Computed values

- aqueous [Ba(C6H4O2)(H2O)6] complex, distorted dodecahedral, singlet, ligand bound by 2 phenolic O; ligand, in any protonation state: catecholate: ωB97M-V/SMD//B3LYP-D4 with no outer waters Wiberg index for Ba bonding to the phenolic O of the ligand 0.04, min. Ba–O(aqua) Wiberg bond order (WBO) 0.03, largest Ba–water Wiberg bond order 0.04